Computed values

According to r2SCAN, ZnTe (F-43m) (+6.75% shear strain between [001] and [110]) has a static dielectric constant κ of 10.6. Experiment gives unstrained ZnTe (zincblende, F-43m) a static permittivity of 10.1 (single crystal).